First-principles data

HSE06 predicts that orthorhombic Sr2CaIr (space group Pnma) (remark: doubtful: it includes the strain energy of another functional's geometry) has a formation enthalpy of -0.2 eV/atom. PET-OMAD-S (machine-learned potential) predicts that cubic Ti4Ag4Cu4AlGa3 (space group P-43m) has a formation enthalpy of -0.1 eV/atom. PBEsol gives monoclinic Co6Pt2Ni (space group C2/m) a formation enthalpy of 0.0 eV/atom. r2SCAN gives orthorhombic La3Pd4Ga4 (space group Immm) a formation enthalpy of -0.9 eV/atom. PBEsol predicts that monoclinic Ni2AlSi2Ge (space group P21) has a formation enthalpy of -0.5 eV/atom. MACE-MPA-0 (machine-learned potential) gives hexagonal ZrNbW2N4 (space group P-6m2) (remark: doubtful: it relaxed to a cell whose proportions differ from the given one's by over 8%) a formation enthalpy of -0.8 eV/atom. optB88-vdW gives tetragonal Ti2NbRu3 (space group P4/mmm) (remark: doubtful: it includes the strain energy of another functional's geometry) a formation enthalpy of -0.6 eV/atom. PET-OMAD-S (machine-learned potential) gives TaAsTe (space group Immm) a formation enthalpy of -0.4 eV/atom. MACE-MPA-0 (machine-learned potential) predicts that monoclinic ZrSe2 (space group C2/m) has a formation enthalpy of -1.2 eV/atom. PBEsol predicts that monoclinic Rb2AuCuTe2 (space group C2/m) has a formation enthalpy of -0.6 eV/atom. r2SCAN predicts that monoclinic Mg3ZnTe4 (space group Cm) (remark: doubtful: it includes the strain energy of another functional's geometry) has a formation enthalpy of -0.9 eV/atom. r2SCAN gives monoclinic Pb4S3Se (space group P21/m) a formation enthalpy of -0.7 eV/atom.